compound & system & theory & remark & equilibrium defect charge for any Fermi-level position in the band gap of 4H-SiC [e] \\
\hline
O vacancy in the near-interface region of SiO$_{2}$ on polar-face 4H-SiC & 5.0 Å into the amorphous SiO$_{2}$ from interface 1, the Si face (0001) of 4H-SiC against SiO$_{2}$, site bonded to 2 Si & TASK & one site in one model; shallow levels aren't counted & 0.00 \\